First-principles data

Compound	Symmetry	System	Functional	Density of states within about 0.4 eV of the Fermi level [states/eV per atom]
zirconium monosulfide	P4/nmm, tetragonal	-	r²SCAN	0.569
Sr2Ir5Ge4	Fmmm	-	PBEsol	0.366
SnGeTe2	Cmcm, orthorhombic	-	HSE06	0.171
NiAs-type CoSb	P63/mmc	(11-20) surface, 9.6 Å film	HISS	0.419
SrIrSi	P4/nmm	neutral H interstitial, 24-atom cell	LDA	0.444
NbW3S7Se	Cm, monoclinic	Sb-for-S substitution (site 4 of 7), on 1 of 14 sublattice sites	rVV10	0.305
WPd4	R-3m, rhombohedral	neutral C interstitial, supercell size: 35 atoms	r²SCAN	0.915
Ta3Nb5As3P5	P1	Bi substituting for P (next to 6 Nb), 1 in 10	HISS	0.144